| compound | case | theory | remark | result |
|---|---|---|---|---|
| amorphous InZnO_x (In/Zn = 2/1) | O atom (bonded to 2 In and 2 Zn at 1.95 to 2.26 Å), defect-free, quenched sample 3 | LAK on r2SCAN geometries | such values missed their lab check; a learned potential made the glass; the sign means little, as η is near 1 | ¹⁷O quadrupolar coupling constant C_Q 2.69 MHz |
| surface reaction CH3NH2_ads → CH3_ads + NH2_ads on NiAl(100), Al termination | - | optB88-vdW//rev-vdW-DF2 | not checked against measurements | ΔE_rxn (species adsorbed separately) -1.69 eV |
| hydroxylated (101) surface of α-cristobalite SiO2, 4.9 OH nm⁻², all single silanols | reaction O-Ni(EtCp)* + H2O → O-Ni(OH)* + EtCpH (co-reactant's ligand exchange; following O-H* + Ni(EtCp)2 → O-Ni(EtCp)* + EtCpH; the grafted Ni is bonded to one O and one OH of the surface), 1.63 nm² cell | HSE06-D3(BJ)//r2SCAN+rVV10 | not checked against measurements | energy of adsorption before reaction, with negative values for bound states -0.79 eV; energy of reaction between isolated reactants and isolated products 0.83 eV; reaction energy ΔE, separated reactants → adsorbed products (before desorption) 0.05 eV; energy required to desorb the gaseous product 0.78 eV |
| θ-alumina | (Si_Al + N_O) complex, charge +1, spin 1/2, on the Al site with 4 O at a mean 1.77 Å and the O site with 3 Al at a mean 1.79 Å, about C1 symmetry, nucleus: Al with 3 O at 1.74 to 1.78 Å and 1 N at 1.86 Å, 1.86 Å from the atom with the most spin | r2SCAN on HSE06 geometries | - | quadrupole coupling constant CQ(²⁷Al) 6.65 MHz; spin density integrated over the atom's Voronoi cell -0.001 electrons |